DFT results

| compound | symmetry | case | functional | calculated band gap [eV] |
|---|---|---|---|---|
| Ti3Si2Ge4 | C2, No. 5 | - | HISS | 0.00 |
| IrAl3 | Pnma | (010) surface, 11.5 Å film | sX-LDA | 0.00 |